Calculated properties

H12Si108 model of a-Si:H with 10% H, reaction Si-H + HCl → Si-Cl + H2 of one molecule with one Si-H bond, at one 1.5 Å bond picked as typical, with the attacked Si bonded to H at 1.50, Si at 2.33, Si at 2.35 and Si at 2.48 Å, and the leaving H to 1 Si, at the transition state by r²SCAN+rVV10 (remark: a learned potential made the glass) → imaginary wavenumber with the rest of the glass held still 233 cm-1, distance from the attacked Si to the leaving H 1.80 Å, distance from the attacked Si to the molecule's Cl 2.82 Å, distance from the molecule's Cl to the transferred H 1.93 Å, distance from the leaving H to the transferred H 0.84 Å